Calculated properties

With HSE06, we obtain for N on O's site next to a vacancy of O in ZrSiO4 (I41/amd) (in its lowest form at each charge) (remark: not checked against measurements) a change in formation energy at a hydrostatic volume change of -1.5% (charge -1, Fermi level at the valence band top) of -13 meV, a change in formation energy at a hydrostatic volume change of +1.5% (charge -1, Fermi level at the valence band top) of -1 meV, a change in formation energy at -2% biaxial strain in the (001) plane (charge -1, Fermi level at the valence band top) of -15 meV, a change in formation energy at +2% biaxial strain in the (001) plane (charge -1, Fermi level at the valence band top) of -66 meV, a change in formation energy at -1% strain under uniaxial stress along [100] in the most favourable orientation (charge -1, Fermi level at the valence band top) of -9 meV and a change in formation energy at +1% strain under uniaxial stress along [100] in the most favourable orientation (charge -1, Fermi level at the valence band top) of -18 meV.
With HSE06, we obtain for a La substitutional on Zr adjacent to an O monovacancy in monoclinic ZrO₂ (P2₁/c) (most favourable atomic arrangement for each defect charge) (remark: the supercell may bias an open shell's anisotropy; not checked against measurements) a change in formation energy at a hydrostatic volume change of -1.5% (charge 0) of 140 meV, a change in formation energy at a hydrostatic volume change of +1.5% (charge 0) of -153 meV, a change in formation energy at -2% biaxial strain in the (001) plane (charge 0) of 246 meV, a change in formation energy at +2% biaxial strain in the (001) plane (charge 0) of -288 meV, a change in formation energy at -1% strain under uniaxial stress along [100] (charge 0) of 34 meV and a change in formation energy at +1% strain under uniaxial stress along [100] (charge 0) of -43 meV.
With HSE06, we obtain for Au at a substitutional site adjacent to Bi at a substitutional site in diamond cubic Si (Fd3̄m) (most favourable atomic arrangement for each defect charge) a change in formation energy at a hydrostatic volume change of -1.5% (charge -1, Fermi level at the valence band top) of 172 meV, a change in formation energy at a hydrostatic volume change of +1.5% (charge -1, Fermi level at the valence band top) of -170 meV, a change in formation energy at -2% biaxial strain in the (001) plane in the most favourable orientation (charge -1, Fermi level at the valence band top) of 101 meV, a change in formation energy at +2% biaxial strain in the (001) plane in the most favourable orientation (charge -1, Fermi level at the valence band top) of -560 meV, a change in formation energy at -1% strain under uniaxial stress along [110] in the most favourable orientation (charge -1, Fermi level at the valence band top) of -58 meV and a change in formation energy at +1% strain under uniaxial stress along [110] in the most favourable orientation (charge -1, Fermi level at the valence band top) of -155 meV.
Calculations on Hf on La's site next to Hf on La's site in hexagonal La2O3 (P-3m1) (in its lowest form at each charge) with HSE06 (remark: depends on the cell's size; it may have changed its form; not checked against measurements) yield a change in formation energy at a hydrostatic volume change of -1.5% (charge -2, Fermi level at the valence band top) of -16 meV and a change in formation energy at +1% strain under uniaxial stress along [100] in the most favourable orientation (charge -2, Fermi level at the valence band top) of -115 meV.
With HSE06, we obtain for a Li substitutional on Mg adjacent to a N substitutional on O in periclase (MgO) (most favourable atomic arrangement for each defect charge) (remark: the supercell may bias an open shell's anisotropy; not checked against measurements) a change in formation energy at a hydrostatic volume change of -1.5% (charge -1, Fermi level at the valence band top) of 51 meV, a change in formation energy at a hydrostatic volume change of +1.5% (charge -1, Fermi level at the valence band top) of -53 meV, a change in formation energy at -2% biaxial strain in the (001) plane in the most favourable orientation (charge -1, Fermi level at the valence band top) of 21 meV, a change in formation energy at +2% biaxial strain in the (001) plane in the most favourable orientation (charge -1, Fermi level at the valence band top) of -143 meV, a change in formation energy at -1% strain under uniaxial stress along [110] in the most favourable orientation (charge -1, Fermi level at the valence band top) of -18 meV and a change in formation energy at +1% strain under uniaxial stress along [110] in the most favourable orientation (charge -1, Fermi level at the valence band top) of -71 meV.
Calculations on a Ge substitutional on Y adjacent to an O monovacancy in cubic Y₂O₃ (most favourable atomic arrangement for each defect charge) with HSE06 (remark: not checked against measurements) yield a change in formation energy at a hydrostatic volume change of -1.5% (charge -1, Fermi level at the valence band top) of 28 meV, a change in formation energy at a hydrostatic volume change of +1.5% (charge -1, Fermi level at the valence band top) of -42 meV, a change in formation energy at -2% biaxial strain in the (001) plane in the most favourable orientation (charge -1, Fermi level at the valence band top) of -47 meV, a change in formation energy at +2% biaxial strain in the (001) plane in the most favourable orientation (charge -1, Fermi level at the valence band top) of -166 meV, a change in formation energy at -1% strain under uniaxial stress along [110] in the most favourable orientation (charge -1, Fermi level at the valence band top) of -56 meV and a change in formation energy at +1% strain under uniaxial stress along [110] in the most favourable orientation (charge -1, Fermi level at the valence band top) of -70 meV.
With HSE06, we obtain for a La substitutional on Hf adjacent to a P substitutional on Si in hafnon (HfSiO₄) (most favourable atomic arrangement for each defect charge) (remark: the supercell may bias an open shell's anisotropy; not checked against measurements) a change in formation energy at a hydrostatic volume change of -1.5% (charge +1, Fermi level at the valence band top) of 323 meV, a change in formation energy at a hydrostatic volume change of +1.5% (charge +1, Fermi level at the valence band top) of -320 meV, a change in formation energy at -2% biaxial strain in the (001) plane (charge +1, Fermi level at the valence band top) of 628 meV, a change in formation energy at +2% biaxial strain in the (001) plane (charge +1, Fermi level at the valence band top) of -617 meV, a change in formation energy at -1% strain under uniaxial stress along [100] in the most favourable orientation (charge +1, Fermi level at the valence band top) of 127 meV and a change in formation energy at +1% strain under uniaxial stress along [100] in the most favourable orientation (charge +1, Fermi level at the valence band top) of -167 meV.
Calculations on a Hf substitutional on Al adjacent to the H interstitial in theta-Al₂O₃ (most favourable atomic arrangement for each defect charge) with HSE06 (remark: the supercell may bias an open shell's anisotropy; not checked against measurements) yield a change in formation energy at a hydrostatic volume change of -1.5% (charge -1, Fermi level at the valence band top) of 301 meV, a change in formation energy at a hydrostatic volume change of +1.5% (charge -1, Fermi level at the valence band top) of -291 meV, a change in formation energy at -2% biaxial strain in the (001) plane (charge -1, Fermi level at the valence band top) of 566 meV, a change in formation energy at +2% biaxial strain in the (001) plane (charge -1, Fermi level at the valence band top) of -513 meV, a change in formation energy at -1% strain under uniaxial stress along [100] (charge -1, Fermi level at the valence band top) of 58 meV and a change in formation energy at +1% strain under uniaxial stress along [100] (charge -1, Fermi level at the valence band top) of -52 meV.
Calculations on an Os substitutional on Ga in cubic GaAs (most favourable atomic arrangement for each defect charge) with HSE06 yield a change in formation energy at a hydrostatic volume change of -1.5% (charge +1, Fermi level at the valence band top) of -13 meV, a change in formation energy at a hydrostatic volume change of +1.5% (charge +1, Fermi level at the valence band top) of 14 meV, a change in formation energy at -2% biaxial strain in the (001) plane in the most favourable orientation (charge +1, Fermi level at the valence band top) of 56 meV, a change in formation energy at +2% biaxial strain in the (001) plane in the most favourable orientation (charge +1, Fermi level at the valence band top) of 155 meV, a change in formation energy at -1% strain under uniaxial stress along [110] in the most favourable orientation (charge +1, Fermi level at the valence band top) of 54 meV and a change in formation energy at +1% strain under uniaxial stress along [110] in the most favourable orientation (charge +1, Fermi level at the valence band top) of 38 meV.
Calculations on a N substitutional on O adjacent to the Li interstitial in wurtzite ZnO (most favourable atomic arrangement for each defect charge) with HSE06 (remark: not checked against measurements) yield a change in formation energy at a hydrostatic volume change of -1.5% (charge 0) of 79 meV, a change in formation energy at a hydrostatic volume change of +1.5% (charge 0) of -78 meV, a change in formation energy at -2% biaxial strain in the (001) plane (charge 0) of 102 meV, a change in formation energy at +2% biaxial strain in the (001) plane (charge 0) of -94 meV, a change in formation energy at -1% strain under uniaxial stress along [100] in the most favourable orientation (charge 0) of 10 meV and a change in formation energy at +1% strain under uniaxial stress along [100] in the most favourable orientation (charge 0) of -15 meV.
Calculations on an As substitutional on Ge adjacent to a Si substitutional on Ge in rutile GeO₂ (P4₂/mnm) (most favourable atomic arrangement for each defect charge) with HSE06 (remark: not checked against measurements) yield a change in formation energy at a hydrostatic volume change of -1.5% (charge -1, Fermi level at the valence band top) of 135 meV, a change in formation energy at a hydrostatic volume change of +1.5% (charge -1, Fermi level at the valence band top) of -133 meV, a change in formation energy at -2% biaxial strain in the (001) plane (charge -1, Fermi level at the valence band top) of 184 meV, a change in formation energy at +2% biaxial strain in the (001) plane (charge -1, Fermi level at the valence band top) of -144 meV, a change in formation energy at -1% strain under uniaxial stress along [100] (charge -1, Fermi level at the valence band top) of 28 meV and a change in formation energy at +1% strain under uniaxial stress along [100] (charge -1, Fermi level at the valence band top) of -18 meV.
Calculations on a Hf substitutional on Al adjacent to a Zr substitutional on Al in w-AlN (most favourable atomic arrangement for each defect charge) with HSE06 (remark: not checked against measurements) yield a change in formation energy at a hydrostatic volume change of -1.5% (charge 0) of 353 meV, a change in formation energy at a hydrostatic volume change of +1.5% (charge 0) of -343 meV, a change in formation energy at -2% biaxial strain in the (001) plane (charge 0) of 1040 meV, a change in formation energy at +2% biaxial strain in the (001) plane (charge 0) of -1017 meV, a change in formation energy at -1% strain under uniaxial stress along [100] in the most favourable orientation (charge 0) of 181 meV and a change in formation energy at +1% strain under uniaxial stress along [100] in the most favourable orientation (charge 0) of -187 meV.
With HSE06, we obtain for an Y substitutional on Zr adjacent to an Y substitutional on Zr in HfZrO₄ (Pc) (chemically ordered alloy, most stable configuration at every charge state) (remark: not checked against measurements) a change in formation energy at a hydrostatic volume change of -1.5% (charge 0) of 345 meV, a change in formation energy at a hydrostatic volume change of +1.5% (charge 0) of -331 meV, a change in formation energy at -2% biaxial strain in the (001) plane (charge 0) of 543 meV, a change in formation energy at +2% biaxial strain in the (001) plane (charge 0) of -489 meV, a change in formation energy at -1% strain under uniaxial stress along [100] (charge 0) of -2 meV and a change in formation energy at +1% strain under uniaxial stress along [100] (charge 0) of 0 meV.
Calculations on a Mg substitutional on Hf adjacent to a Mg substitutional on Hf in monoclinic HfO₂ (most favourable atomic arrangement for each defect charge) with HSE06 (remark: not checked against measurements) yield a change in formation energy at a hydrostatic volume change of -1.5% (charge -2, Fermi level at the valence band top) of 20 meV, a change in formation energy at a hydrostatic volume change of +1.5% (charge -2, Fermi level at the valence band top) of 22 meV, a change in formation energy at -2% biaxial strain in the (001) plane (charge -2, Fermi level at the valence band top) of 84 meV, a change in formation energy at +2% biaxial strain in the (001) plane (charge -2, Fermi level at the valence band top) of -114 meV, a change in formation energy at -1% strain under uniaxial stress along [100] (charge -2, Fermi level at the valence band top) of 94 meV and a change in formation energy at +1% strain under uniaxial stress along [100] (charge -2, Fermi level at the valence band top) of -90 meV.
Calculations on Sn on C's site next to interstitial H in C (Fd-3m) (in its lowest form at each charge) with HSE06 yield a change in formation energy at a hydrostatic volume change of -1.5% (charge +1, Fermi level at the valence band top) of 829 meV, a change in formation energy at a hydrostatic volume change of +1.5% (charge +1, Fermi level at the valence band top) of -809 meV, a change in formation energy at -2% biaxial strain in the (001) plane in the most favourable orientation (charge +1, Fermi level at the valence band top) of 2093 meV, a change in formation energy at +2% biaxial strain in the (001) plane in the most favourable orientation (charge +1, Fermi level at the valence band top) of -1643 meV, a change in formation energy at -1% strain under uniaxial stress along [110] in the most favourable orientation (charge +1, Fermi level at the valence band top) of 469 meV and a change in formation energy at +1% strain under uniaxial stress along [110] in the most favourable orientation (charge +1, Fermi level at the valence band top) of -469 meV.
With HSE06, we obtain for a Ga substitutional on Sn adjacent to an In substitutional on Sn in rutile SnO₂ (P4₂/mnm) (most favourable atomic arrangement for each defect charge) (remark: the pair may not be bound; not checked against measurements) a change in formation energy at a hydrostatic volume change of -1.5% (charge -2, Fermi level at the valence band top) of 26 meV, a change in formation energy at a hydrostatic volume change of +1.5% (charge -2, Fermi level at the valence band top) of -32 meV, a change in formation energy at -2% biaxial strain in the (001) plane (charge -2, Fermi level at the valence band top) of 71 meV, a change in formation energy at +2% biaxial strain in the (001) plane (charge -2, Fermi level at the valence band top) of -97 meV, a change in formation energy at -1% strain under uniaxial stress along [100] (charge -2, Fermi level at the valence band top) of 12 meV and a change in formation energy at +1% strain under uniaxial stress along [100] (charge -2, Fermi level at the valence band top) of -5 meV.